Calculated properties

a (100) superlattice of anatase TiO2 and GeO2, 1 and 1 cation planes in turn, stress-free, space group P21/m, the ideal anatase cell's axes; r2SCAN+rVV10 (remark: this method missed its lab check); ω_soft (E ∥ a) 288 1/cm; b-axis soft-mode frequency 310 1/cm; soft-mode frequency along the c axis 460 1/cm; soft-mode fraction of the ionic dielectric constant along a 0.41; soft-mode fraction of the ionic dielectric constant along b 0.52; relative contribution of the soft mode to the lattice dielectric constant along c 0.98
pair of neutral Ag and Re atoms in vacuum, pair potential normalized to the Coulomb repulsion of the bare nuclei, lowest electronic state obtained; scalar-relativistic r2SCAN (remark: not checked against measurements; lacks spin-orbit coupling, which matters here); Coulomb screening factor for atoms 1.1 Å apart 0.00345; Coulomb screening factor for atoms 1.2 Å apart 0.00239; Coulomb screening factor for atoms 1.3 Å apart 0.00166; Coulomb screening factor for atoms 1.4 Å apart 0.00117; Coulomb screening factor for atoms 1.5 Å apart 0.000805; Coulomb screening factor for atoms 1.6 Å apart 0.000553
Si2N2O in Cmc21, interstitial Li, in the lowest form on its migration path; hybrid DFT (HSE06) (remark: not checked against measurements); relaxation volume at charge +1, Fermi level at the top of the valence band -6.9 Å³; relaxation volume in charge state +1 with the Fermi level at the conduction band minimum 2.4 Å³
3C-SiC in F-43m, O on C's site next to a vacancy of C, 3C polytype, charge +1, spin 1/2, about Cs symmetry, nucleus: Si with 4 C at 1.88 to 1.89 Å, 3.05 Å from the atom with the most spin, mean of 2 alike; hybrid DFT (HSE06) (remark: the isotropic part lacks core polarization); isotropic hyperfine constant a(²⁹Si) -16.5 MHz; ²⁹Si dipolar hyperfine coupling T (A∥ = a_iso + 2T) -2.39 MHz
aqueous conversion of [Sr(OH)(H2O)7]⁺ (distorted square antiprismatic, singlet) to [Sr(OH)(H2O)6]⁺ (pentagonal bipyramidal, singlet), equation balanced using liquid H2O; r2SCAN-D4/SMD//B3LYP-D4 with no outer waters (remark: not checked against measurements); Gibbs energy change under standard-state conditions at 25 °C 12.9 kJ mol⁻¹
O vacancy near the interface of amorphous HfO2 on one-layer WSe2, 3.2 Å into the amorphous HfO2 from interface 1, total charge +1, reaction: H in the O vacancy → the vacancy + H on a nearby anion; HSE06+D3(BJ) + transition-state theory with a kT/h prefactor (remark: one path at one site in one model; not checked against measurements); base-10 logarithm of the zero-point-corrected forward rate in s⁻¹ at 125 °C -13.1; base-10 logarithm of the zero-point-corrected forward rate in s⁻¹ at 400 °C -2.3
the reaction C2H6* → 2 CH3* on Ru(0001); RPBE//rev-vdW-DF2; TS energy vs. gas-phase reactant 2.72 eV
β-Si3N4 in P63/m, C on N's site, on the N site with 3 Si neighbours at a mean 1.74 Å, net spin 1 μB at charge 0 and 0 μB at charge -1, in a metastable form at charge 0; DFT (r2SCAN) (remark: such values missed their lab check); ΔE_rel at q = 0, initial geometry q = -1 0.72 eV; Huang–Rhys factor for lattice relaxation after the charge-state change -1 → 0, evaluated in charge state 0 8.6; effective phonon energy ħΩ in charge state 0, along the 0/-1 configuration coordinate 73 meV; ΔE_rel at q = -1, initial geometry q = 0 0.77 eV; Huang–Rhys factor for lattice relaxation after the charge-state change 0 → -1, evaluated in charge state -1 8.8; effective phonon energy ħΩ in charge state -1, along the 0/-1 configuration coordinate 79 meV
elementary step Ta(HF)(NH)(ad) → Ta(NH)(ad) + HF(ad) on ε-TaN(10-11) terminated by N atoms; optB88-vdW//rev-vdW-DF2 (remark: the same calculation in rev-vdW-DF2 missed its lab check; the barrier may be far too high, as the path may not begin at the reactant's lowest pose; only an estimate, as no saddle converged; a reactant or product has no intact minimum; further bonds break past the saddle); reaction barrier measured from the adsorbed reactant 0.61 eV
the gas-phase dissociative ionization e⁻ + AlH(OtBu) → Al(OtBu)⁺ + H + 2 e⁻; ωB97M-V//ωB97X-D3(BJ) (remark: not checked against measurements); 0 K thermochemical threshold energy 9.88 eV
gaseous WEtCl5⁻, doublet, anion of: pentachloro(ethyl)tungsten; ωB97X-D3(BJ); net atomic charge of tungsten in the Hirshfeld scheme 0.46 e; ethyl ligand charge (Hirshfeld) -0.23 e; minimum Hirshfeld charge on a single Cl atom -0.29 e; max. Hirshfeld charge on one Cl atom -0.22 e; Hirshfeld spin density on W 0.78; Hirshfeld spin pop. on Et 0.01
Σ19 (532)[-111] symmetric tilt grain boundary in diamond-cubic Ge; DFT (r2SCAN) (remark: not checked against measurements; a lower structure may exist; the cut leaves faces that lie above the crystal's plain ones; may depend on the cell's size); work of separation into two free surfaces 1.77 J m⁻²
rutile-type TiO2–SiO2 superlattice with (001) interfaces, 1 and 3 cation planes in turn, stress-free, space group Cmmm; r2SCAN+rVV10 (remark: not checked against measurements); oxygen character of the valence-band-edge states 0.99; Ti character of the CBM 0.88; O character of the CBM 0.07; Si character of the CBM 0.05
reaction acac* → CH3CCHC(CH3)O* + O* on Al-terminated RuAl(100), acac: acetylacetonate; harmonic transition-state theory on RPBE//rev-vdW-DF2; log10 kf(200 °C) in s⁻¹ 6.8; log10 kf(300 °C) in s⁻¹ 8.0; log10 kf(400 °C) in s⁻¹ 8.8; log10 kb (s⁻¹ per site, unit coverages) at 300 °C 5.4
SiO2 on Si(001), Si dangling bond (backed by three Si, a model of the Pb1 centre) with B in place of the Si near the interface, 0.7 Å into the Si from interface 2; TASK (remark: one site in one model; shallow levels aren't counted); thermodynamically stable charge state with the Fermi level at the Si valence band maximum 0.00 e; charge state of lowest formation energy at the Si conduction band minimum -1 e
monoclinic HfO2 in P21/c, Na on Hf's site, net spin 3 μB at charge +2 and 2 μB at charge +1; DD-r2SCAN (remark: the spin is unsure; the same atoms are lower as another defect; the host also self-traps holes; from an extrapolated curve; such barriers missed their lab check, and real ones can be far lower); height of the crossing point above the initial-state minimum in the configuration coordinate diagram, hole capture at q = +1 0.03 eV; activation barrier for capture of a hole at charge +1, Marcus model 0.04 eV
bare buckled-dimer Si(100), p(2×2) cell, following hydrogen adsorption to 8.5 × 10¹⁴ cm⁻², reaction 1/2 H2(g) → H(surface), lateral cell area of 1.18 nm²; HSE06//r2SCAN+rVV10 (remark: r2SCAN+rVV10 missed its lab check on metals; a rebuilt layer, which a real surface needn't reach); average reaction energy from zero to this coverage -0.88 eV; average reaction energy from 6.8 per nm² to this coverage -0.06 eV
the gas-phase reaction Hf(MeCp)2(CH3)2 + cyclo[CH2SiH2CH2SiH2] → Hf(CH2SiH2CH2SiH2CH3)(MeCp)2(CH3), second reactant: a molecular model of a carbosilane ring of two Si; surface modeled: a low-k organosilicate; PW6B95-D3(BJ)//ωB97X-D3(BJ) (remark: not checked against measurements; another of the model's groups binds in the highest saddle, which may lie too low); enthalpy barrier at 298 K with respect to the free reactants on the singlet potential energy surface 126.5 kJ mol⁻¹
α-aluminum oxide, complex formed by a C substitutional on O and an interstitial H atom, charge state +1; DFT (r2SCAN) (remark: such values missed their lab check, which had only other elements); initial-state Al 2p core-level binding-energy shift relative to the perfect crystal (single atom 1.9 Å from the defect center, lower value of the 2 inequivalent sites at that distance) -0.02 eV; initial-state chemical shift of the aluminum 2p binding energy, referenced to the perfect lattice, for the atom with the higher value of 2 distinct kinds lying 1.9 Å from the centre of the defect 0.32 eV; initial-state ΔBE(Al 2p) vs. defect-free crystal (single atom at r = 2.4 Å from defect center) 0.28 eV; initial-state ΔBE(Al 2p) vs. defect-free crystal (single atom at r = 2.7 Å from defect center) 0.37 eV; initial-state ΔBE(Al 2p) vs. defect-free crystal (single atom at r = 2.8 Å from defect center) 0.61 eV; initial-state ΔBE(Al 2p) vs. defect-free crystal (single atom at r = 2.9 Å from defect center) 0.31 eV
LuAuAl in No. 189, r2SCAN-relaxed structure; hybrid DFT (HSE06); ballistic-limit conductance per cross-sectional area, current crossing the (0001) plane 0.542 ×10¹⁵ S/m²; ballistic-limit conductance per cross-sectional area, current crossing the (10-10) plane 0.354 ×10¹⁵ S/m²; ballistic-limit conductance per cross-sectional area, current crossing the (11-20) plane 0.360 ×10¹⁵ S/m²; ballistic-limit conductance per cross-sectional area, current crossing the (10-11) plane 0.543 ×10¹⁵ S/m²
GaAs (gallium arsenide) in No. 216, anti-phase boundary on the (110) plane, after in-plane rigid-body translation from the ideal structure, 3% compressive strain normal to the plane, including work against the constant stress; DFT (r2SCAN) (remark: not checked against measurements); planar fault energy 508 mJ/m²
the reaction NH* + O* → OH* + N* on Si-terminated tetragonal WSi2(112); harmonic transition-state theory on rev-vdW-DF2 (remark: this method missed its lab check on barriers; the surface itself rearranges); lg(kf/s⁻¹) at 200 °C, site-normalised, unit coverages 6.9; lg(kf/s⁻¹) at 300 °C, site-normalised, unit coverages 8.0; lg(kf/s⁻¹) at 400 °C, site-normalised, unit coverages 8.8
short-circuited TiN(111)/Pca2_1-Hf0.5Zr0.5O2(001)/TiN(111) heterostructure with each electrode terminated by its Ti plane, ordered-alloy film of 8 cation layers, rocksalt TiN strained to the film lattice, monodomain with sharp interfaces, P relative to cubic fluorite, 1/2 O added per outermost cation at the top interface, P directed away from the top electrode; r2SCAN+rVV10 (remark: not checked against measurements; the film became distorted at an interface); zero-field Pz of the mid-film structure (cubic fluorite reference) 51.5 μC cm⁻²; electric displacement field at the center of the film 51.2 μC cm⁻²; out-of-plane strain εzz in the middle of the film (vs. bulk at the same in-plane lattice constants) 0.1 %; average out-of-plane polar cation–anion displacement in the bulk 0.29 Å
NiSi (nickel monosilicide) in No. 62, vacancy-assisted Pd migration, replacing silicon, paired with a silicon vacancy, b the shortest and c the longest axis; RPBE on r2SCAN geometries (remark: not checked against measurements; may not be converged with the cell's size; the host rearranges differently round the pair and the lone vacancy); solute–vacancy binding enthalpy at 0 K (positive when the pair is bound) -0.06 eV
S substitutionals on Ti sites at the (113) TB in C54 TiSi2, 1.4 solute atoms per square nanometre, a-axis shortest, c-axis longest; LAK + Landauer transport (remark: the same calculation in r2SCAN missed its lab check on pure metals' clean boundaries; may not be converged); RA_doped − RA_clean 0.53 fΩ m²; resistance-area product 2.19 fΩ m²; mean probability of electron backscattering at the interface 57.0 %; Landauer conductance per unit area 0.2603 ×10¹⁵ S/m²
Os (osmium) in No. 194, vacancy-assisted Cu migration, substitutional on the Os site, paired with V_Os; optB86b-vdW on r2SCAN geometries (remark: the same calculation in r2SCAN missed its lab check on differences between solutes); Q with thermal equilibrium vacancies 5.75 eV; activation energy for diffusion with a frozen-in vacancy concentration 2.44 eV
product complex of the gas-phase reaction Al(CH3CH(CH3)O)(CH3)2 + SiH3OH → Al(OSiH3)(CH3)2 + CH3CH(CH3)OH, singlet; second reactant: a molecular model of a lone silanol, in its smallest model; surface modeled: silica; ωB97X-D3(BJ); r(H–O) for the bond made in the reaction 0.97 Å; MBO of the H–O bond that forms in the reaction 0.91
O⁺ fragment ion production via e⁻ + PdO(OH) → Pd(OH) + O⁺ + 2e⁻ in the gas phase; PBE0-D3(BJ)//ωB97X-D3(BJ) (remark: not checked against measurements); 0 K thermochemical threshold energy 16.67 eV
Br atom transfer from adsorbed SiBr4 to the Si-terminated (112) surface of tetragonal MoSi2, leaving SiBr3*; harmonic transition-state theory on RPBE//rev-vdW-DF2 (remark: the reactant is unbound in this method, so this means little); log10 kf(200 °C) in s⁻¹ 8.0; log10 kf(300 °C) in s⁻¹ 9.0; log10 kf(400 °C) in s⁻¹ 9.6
interstitial hydrogen near the interface of SiO2 with Si0.75Ge0.25(001) pseudomorphically strained to Si, Si0.75Ge0.25 side of interface 1 at 8.3 Å, 1 Ge + 1 Si bonded (q = +1) and 1 Si bonded (q = -1); hybrid DFT (HSE06) (remark: one site in one model; this method missed its lab check); trap energy ET − EV for the +1/-1 transition, with respect to the Si0.75Ge0.25 valence band 0.46 eV; (+1/-1) charge transition level below the CBM of Si0.75Ge0.25 0.46 eV; defect level (+1/-1) above EV of a-SiO2 4.17 eV; trap level (+1/-1) below EC of a-SiO2 3.30 eV
P-4m2 phase of Si3Ge in which boron substitutes for 4.17% of the silicon atoms (1.5×10²¹ dopants per cm³), ordered alloy, periodic array of neutral dopants, site beside 4 Si, at the undoped r2SCAN lattice, site symmetry -42m, no spin-orbit coupling; HSE06 on r2SCAN geometries (remark: not checked against measurements; another form is close in energy, and other methods may prefer it); number of valence-band holes per acceptor 1
dissociation of [Au(NH3)(H2O)]⁺ into [Au(NH3)(OH)] and H⁺ in aqueous solution; ωB97M-V/SMD//B3LYP-D4 with 12 explicit outer waters (remark: this method missed its lab check; the method's mean absolute error on like measurements is 1.6 log units; a structure keeps a stray imaginary mode); −log₁₀ Ka (T = 25 °C) 2.5; standard free energy of reaction (ΔG°_r, 25 °C) 14.2 kJ mol⁻¹